{"formula": "Co2Te3O8", "sg": "C2/c", "xc": "r2SCAN+U", "electric field gradient Vzz at Co [×10²¹ V/m²]": -7.07, "ηQ(Co)": 0.66, "absolute value of eQV_zz/h at the cobalt nucleus [MHz]": 71.8, "highest nuclear quadrupole resonance frequency of cobalt [MHz]": 14.7}
{"formula": "YFeC2", "sg": "Amm2", "xc": "r²SCAN", "largest local spin moment inside an integration sphere [Bohr magnetons]": 1.80}
{"formula": "Na2UTiSe4", "sg": "P2/m", "xc": "r²SCAN", "density-of-states mass of conduction electrons [m_e]": 2.5, "300 K effective density of conduction-band states NC [cm^-3]": 1e+20, "separation between the lowest conduction band and the next one of the same spin [eV]": 0.17, "absolute energy difference between the majority- and minority-spin conduction band edges [eV]": 0.55, "mh [m_e]": 3.1, "density of states effective mass of holes [m_e]": 7.7}
{"formula": "Li3AcP2", "sg": "P-3m1", "xc": "r²SCAN", "density-of-states mass of conduction electrons [m_e]": 1.0, "300 K effective density of conduction-band states NC [cm^-3]": 2.5e+19, "gap to the next-higher conduction band [eV]": 1.96, "mh [m_e]": 0.56, "density of states effective mass of holes [m_e]": 2.4, "effective DOS Nv (T = 300 K) [cm^-3]": 9.3e+19}
{"formula": "C16H12Cl4N2O2", "sg": "C2/c", "xc": "HSE06", "computed minimum direct band gap [eV]": 2.52, "computed Eg (with SOC) [eV]": 2.49}
{"formula": "LaNi3CuAl", "sg": "P2/m", "xc": "r²SCAN", "formation energy per atom [eV per atom]": -0.37}
{"formula": "K2TlAl3F12", "sg": "R-3m", "xc": "r2SCAN shifted to the HSE06 gap with spin–orbit coupling", "long-wavelength index of refraction": 1.47, "high-frequency dielectric constant": 2.15, "refractive index at 589 nm": 1.48, "zero-frequency electronic birefringence Δn(0)": 0.004, "birefringence at 589 nm": 0.004, "Abbe number Vd": 54}
{"formula": "PbCrO(BO3)", "sg": "Pnma", "xc": "r2SCAN+U", "computed bandgap [eV]": 2.46}
{"formula": "ordered Ti2In0.5Ga0.5C", "sg": "P-6m2", "xc": "r²SCAN", "density of states at the Fermi energy [per eV per atom]": 0.30}
{"formula": "CaB12C2", "sg": "Imma", "xc": "r²SCAN", "energy above the hull (EAH) [meV/atom]": 4, "atomization energy per atom [eV per atom]": 6.39, "density [g cm⁻³]": 2.86}
{"formula": "Sc6ZnGa3", "sg": "P21/m", "xc": "r²SCAN", "magnetic moment [Bohr magnetons per atom]": 0.00}
{"formula": "K4TiO4", "sg": "P-1", "xc": "r2SCAN shifted to the HSE06 gap", "n (λ = 589 nm, E at 32° to c)": 1.69, "n(589 nm) at 7° from the b axis": 1.70, "refractive index n at 27° from [100] (λ = 589 nm)": 1.71}
{"formula": "ordered W0.5Mo0.5", "sg": "C2/m", "xc": "r²SCAN", "formation energy per atom [eV per atom]": 0.01}
{"formula": "Mn3Cr3O8", "sg": "C2/m", "xc": "r2SCAN+U", "separation of the two highest valence bands in the VBM spin channel [eV]": 0.19}
{"formula": "CsLiUP2S8", "sg": "R-3c", "xc": "r2SCAN+rVV10", "mean atoms-in-molecules (AIM) charge on Cs [e]": 0.87, "mean atoms-in-molecules (AIM) charge on Li [e]": 0.91, "mean atoms-in-molecules (AIM) charge on U [e]": 2.16, "mean atoms-in-molecules (AIM) charge on P [e]": 1.66, "mean atoms-in-molecules (AIM) charge on S [e]": -0.91}
{"formula": "ScTiCu4Al2", "sg": "P4/mmm", "xc": "r²SCAN", "formation energy per atom [eV per atom]": -0.40}
{"formula": "TlIn2GaF6", "sg": "R-3", "xc": "r2SCAN shifted to the HSE06 gap", "refractive index perpendicular to the c axis at 589 nm": 1.94, "c-axis refractive index at 589 nm": 2.28}
{"formula": "CaNi5B2", "sg": "Immm", "xc": "r²SCAN", "nearest-neighbour bond length d(Ni–B) [Å]": 1.98, "nearest-neighbour bond length d(Ca–B) [Å]": 2.87}
{"formula": "La5Ag4In", "sg": "P4/mmm", "xc": "r²SCAN", "shear modulus G [GPa]": 18.9, "Young's modulus [GPa]": 50.7, "ν": 0.34, "density [g cm⁻³]": 7.25, "incompressibility K [GPa]": 53.9, "universal elastic anisotropy (AU)": 0.67}
{"formula": "Zr2Ni3Si5", "sg": "Ibam", "xc": "r²SCAN", "atomic volume [Å³ per atom]": 13.8}
{"formula": "LaMgAgZn", "sg": "F-43m", "xc": "r²SCAN", "⟨ε2^inter⟩ (800–2500 nm)": 31}
{"formula": "FrCl5", "sg": "C2/m", "xc": "r2SCAN+rVV10", "electron effective mass m* [m_e]": 0.57}
{"formula": "Rb2KNiF6", "sg": "I4/mmm", "xc": "r2SCAN+U", "magnetic moment [Bohr magnetons per atom]": 0.10}
{"formula": "SrLu2Se4", "sg": "Pnma", "xc": "r2SCAN+rVV10", "E(VB) − E(VB−1) [eV]": 0.06}
{"formula": "K2CuP3S9", "sg": "P2_1/c", "xc": "r2SCAN+rVV10", "electron effective mass m* [m_e]": 1.40}
{"formula": "Cu2ZnAl", "sg": "P4/mmm", "xc": "r²SCAN", "atomic volume [Å³ per atom]": 12.6}
{"formula": "TiMoGaC", "sg": "P-6m2", "xc": "r²SCAN", "400–700 nm absorption cross section per volume of a sphere in water in the small-particle limit [μm²/μm³]": 12, "700–1350 nm absorption cross section per volume of a sphere in water in the small-particle limit [μm²/μm³]": 4.6}
{"formula": "Ca2Mg3Pd2", "sg": "C2/m", "xc": "r²SCAN", "density of states at the Fermi energy [per eV per atom]": 0.49}
{"formula": "Ti3TaZn", "sg": "C2/m", "xc": "r²SCAN", "atomic volume [Å³ per atom]": 16.9}
{"formula": "Sc2Pd3Al", "sg": "P-3m1", "xc": "r²SCAN", "dip position in the reflection spectrum [nm]": 410, "minimum reflectance of the dip [%]": 27}
{"formula": "LiVMoO6", "sg": "Cm", "xc": "r2SCAN with spin–orbit coupling", "electronic band gap at the r2SCAN+SOC level [eV]": 3.05}
{"formula": "Nb2RuPd6", "sg": "C2/m", "xc": "r²SCAN", "atomic volume [Å³ per atom]": 15.2}